NiMnIn2O6 (P21/c) | r²SCAN+U | gain of a spin spiral over the lowest collinear order 0.0 meV per magnetic atom | twist of the spin spiral 0 ° per nm | angle from collinear of the spiral's nearest spins that turn 0.00 ° | share of a twist's cost that competing couplings take away 35 %